Compound; Symmetry; Case; Functional; Remark; Ionization energy [eV]
HfVO4; P21/c; (001) surface, 14.6 Å film; vdW-DF; -; 4.79
RbHS(11-20); #160; d_slab = 12.9 Å; hybrid DFT (HSE06); -; 5.29
ZrSn2S5Se; #8; sheet, thickness 1 layer; DFT (LDA); -; 6.31
ordered In0.8Al0.2P0.2Sb0.8(1 0 0); #44; d_slab = 6.7 Å; HISS; doubtful: this k-mesh is coarse for a metal; 5.34
HfSSe; C2/m; sheet, 3 layers; HSE06+D3(BJ); -; 6.38
RhTeBr; P21/m; sheet, 1 layer; HSE12s; -; 6.59
melilite-type Ba2CuGe2O7(1 0 0); -; d_slab = 12.7 Å; r2SCAN+rVV10; -; 4.14
ordered In0.5Ga0.5Se0.75Te0.25; #6; sheet, number of layers: 3; vdW-DF; doubtful; 5.73
ordered In0.2Al0.8N(1 0 0); #82; d_slab = 7.1 Å; DFT (LDA); -; 6.05
Ga2NP; Cm; (010) surface, 3.5 Å film; DFT (LDA); -; 5.82
zinc blende ZnPo(1 1 0); -; d_slab = 6.7 Å; r2SCAN+D3(BJ)-ATM+SOC; -; 4.55
Cd2SnBr6; #12; sheet, thickness 1 layer; HSE06+D3; -; 6.94
RbScS2(11-20); #166; d_slab = 9.5 Å; TASK; -; 4.22
NaC(0 1 0); #71; d_slab = 10.8 Å; HLE17; -; 6.35
RbAgO2(1 0 0); #15; d_slab = 16.3 Å; MS-B86bl; -; 4.89
Ca5S4Se; C2/m; (010) surface, 8.0 Å film; DFT-PBEsol; -; 4.50